Simulation summary

DFT (PBEsol) run on TaNbAl6 in P4/mmm, -1% biaxial strain in the (001) plane finished: density of electronic states g(E) within roughly 0.2 eV on either side of the Fermi level = 0.129 states/eV per atom, E_strained − E_unstrained = 3.564 meV per atom, mean in-plane stress (negative in compression) = -3.605 GPa
r2SCAN+D3(BJ) run on KNbO3 in #99, +0.8% uniaxial strain along [100] finished: computed minimum direct energy gap = 2.861 eV
r2SCAN meta-GGA run on YSc2GaN4 in #160, on the lattice of YSc2InN4 (remark: without LO-TO splitting) finished: highest optical phonon frequency at Γ = 600 cm⁻¹
HSE06 hybrid DFT run on Mn2SeTe in #21 finished: maximum atom-resolved spin moment = 4.263 μB